tetragonal CaZnGe2N4 (I-4), at 300 kelvin; DFT-r2SCAN; third-order anharmonic force in classically sampled thermal configurations as a percent of the harmonic force: 14; percentage contribution of four-phonon processes to the scattering of heat-carrying phonons: 6; Wigner coherence term as a percentage of total κL: 2